| Crystal | Symmetry | System | Method | Remark | Result | experimental value |
|---|---|---|---|---|---|---|
| orthorhombic Al3InSb2As2 | #25 | - | HSE06 hybrid DFT | - | calculated smallest direct gap 1.153 eV | - |
| orthorhombic HfTi2NbN4 | #25 | at 4.5 gigapascals | MACE-MPA-0 (machine-learned potential) | - | volume 10.3 Å³/atom | - |
| cubic SnS2 | #227 | - | GGA-PBEsol | - | hole mass (harmonic mean over directions) 0.814 m_e | - |
| orthorhombic AuFeOTe | #67 | -2.25% biaxial strain parallel to (001), zero out-of-plane strain | GGA-PBE | - | net magnetic moment 0.00 μB/atom | - |
| trigonal Cd3SSeTe | #156 | biaxially strained by -1.5% in the (0001) plane | GGA-PBEsol | - | calculated band gap 0.00 eV | - |
| rhombohedral NiAg | #166 | [0001] axis strained uniaxially by +1.5% | GGA-PBEsol | - | volume 13.6 Å³/atom | - |
| orthorhombic Ti3MoN2 | #44 | [010] axis strained uniaxially by +1.5% | r2SCAN meta-GGA | - | volume 12.6 Å³/atom | - |
| Hf4SSe7 | Cm | - | MACE-MPA-0+D3(BJ) (machine-learned potential) | - | volume 23.6 Å³/atom | - |
| orthorhombic HfZrSe4 | #65 | - | GGA-PBEsol | - | volume 25.6 Å³/atom | - |
| Ni2GeSi | P21 | - | GGA-PBE | - | density of states within about 0.2 eV of the Fermi level 0.389 states/eV per atom | - |
| SnTi5N8 | R-3m | on the lattice of SnGe5N8 | GGA-PBEsol | - | hole mass (harmonic mean over directions) 0.545 m_e | - |
| orthorhombic TlGaSeTe | #69 | [100] axis strained uniaxially by +0.8% | PW91 | doubtful: the k-points may have missed a band edge, or a crossing of bands | calculated band gap 0.36 eV | - |
| orthorhombic Pt3GeSi | #63 | - | r2SCAN+rVV10 | - | density of states within about 0.2 eV of the Fermi level 0.327 states/eV per atom | - |
| orthorhombic NbW3Se8 | #25 | - | optB88-vdW | - | volume 21.8 Å³/atom | - |
| rutile TiO2 | - | - | GGA-PBEsol | - | hole mass (harmonic mean over directions) 2.891 m_e | TiO2 (anatase, I41/amd): hole mass 0.8 m_e |
| orthorhombic PbSiO4 | #65 | - | HSE06 hybrid DFT | - | calculated smallest direct gap 1.830 eV | - |